At the DFT-PBEsol level, Ba₈H₂OSb₄ (I4/mmm) shows a CBM effective mass of 0.16 m_e.